{"compound": "amorphous indium gallium oxide with an atomic In:Ga ratio of 3:1", "system": "H atom (neighbours In at 1.88 Å (which has 5 O), In at 2.16 Å (5 O), In at 2.44 Å (5 O); nearest O at 2.55 and 2.58 Å) at an O vacancy holding one H (charge +1; as H on metal; the missing O was bonded to 4 In; nearest metals In at 2.0 Å, In at 2.4 Å, In at 2.5 Å, In at 2.6 Å and In at 3.2 Å)", "method": "r2SCAN", "remark": "such values missed their lab check, which had only other elements; a learned potential made the glass; the sign means little, as η is near 1", "quadrupole coupling C_Q of ²H [MHz]": -0.026, "field-gradient asymmetry η": 0.93}
{"compound": "α-quartz SiO2", "space_group": "P3221", "system": "Te on O's site, in its lowest form at each charge", "method": "DD-r2SCAN", "remark": "not checked against measurements", "transition level above valence band (+1/0) [eV]": 4.54, "pressure coefficient of the transition level's height above the valence band (+1/0) [meV/GPa]": 100, "pressure coefficient of the transition level's depth below the conduction band (+1/0) [meV/GPa]": 29}